First-principles data

Formula, Case, Functional, Remark, Core-level Ni 2p3/2 binding-energy shift (relative to the substrate's own line) [eV], Initial-state part of the Ni 2p3/2 shift (relative to the substrate's own line) [eV], Final-state (screening) part of the Ni 2p3/2 shift (relative to the substrate's own line) [eV]
"bare, unpassivated NiSi(010) (space group No. 62, Pnma setting, b shortest)", "surface Ni atom (bonded to 4 Si, and to S of the adsorbate; 0.2 Å above the adsorbate-free surface's top heavy atom) beside intact adsorbed EtSH, coverage = 0.89/nm2", r2SCAN ΔSCF on r2SCAN+rVV10 geometries, "its lab check passed, but had no case like this; the thin slab distorts; the surface is metastable, as it has a lower form; at best metastable, as a reacted form is lower", -0.66, -0.62, -0.04